Calculated properties

PBEsol on r²SCAN geometries predicts that Cr solute in ruthenium aluminide (RuAl) (space group Pm-3m) (rich limits set by the pure elements or spontaneous vacancies, ignoring other compounds) (remark: the same calculation in r2SCAN missed its lab check; this route is in doubt) has a Ru-rich equilibrium activation enthalpy of diffusion via V_Ru, with its most stable site as the zero of energy of 5.16 eV, an equilibrium activation energy Q for diffusion via Al vacancies in the Ru-rich limit, measured from its lowest-energy site of 6.06 eV, an equilibrium activation energy Q for diffusion via Ru vacancies in the Al-rich limit, measured from its lowest-energy site of 2.75 eV and an Al-rich equilibrium activation enthalpy of diffusion via V_Al, with its most stable site as the zero of energy of 8.66 eV.

RPBE on r²SCAN geometries gives Ge solute in RuTi (space group Pm-3m) (rich limits set by the pure elements or spontaneous vacancies, ignoring other compounds) (remark: the same calculation in r2SCAN missed its lab check; this route is in doubt) a Ru-rich equilibrium activation enthalpy of diffusion via V_Ru, with its most stable site as the zero of energy of 8.45 eV, an equilibrium activation energy Q for diffusion via Ti vacancies in the Ru-rich limit, measured from its lowest-energy site of 4.39 eV, an equilibrium activation energy Q for diffusion via Ru vacancies in the Ti-rich limit, measured from its lowest-energy site of 4.77 eV and a Ti-rich equilibrium activation enthalpy of diffusion via V_Ti, with its most stable site as the zero of energy of 6.63 eV.

optB86b-vdW on r²SCAN geometries gives dissolved Pt in Ru2Al3 (space group I4/mmm) (rich limits set by the pure elements or spontaneous vacancies, ignoring other compounds) (remark: the same calculation in r2SCAN missed its lab check; this route is in doubt) a Ru-rich equilibrium activation enthalpy of diffusion via V_Ru, with its most stable site as the zero of energy of 5.45 eV, an equilibrium activation energy Q for diffusion via Al vacancies in the Ru-rich limit, measured from its lowest-energy site of 3.67 eV, an equilibrium activation energy Q for diffusion via Ru vacancies in the Al-rich limit, measured from its lowest-energy site of 3.78 eV and an Al-rich equilibrium activation enthalpy of diffusion via V_Al, with its most stable site as the zero of energy of 7.57 eV.